Crystal & System & Functional & Remark & net Bader charge of the tantalum atom in the ground state [e] & Bader charge of Ta with the core hole (hole charge included) [e] \\
\hline
adsorbate-free cubic-phase TaN(100) with structural distortion & surface Ta atom (bonded to 5 N, and to Cl of the adsorbate; 0.7 Å below the adsorbate-free surface's top heavy atom) beside intact adsorbed SiMe3Cl, surface coverage 0.65 nm⁻² & r2SCAN on r2SCAN+rVV10 geometries & the thin slab distorts; the surface is metastable, as it has a lower form; at best metastable, as a reacted form is lower & 1.84 & 1.34 \\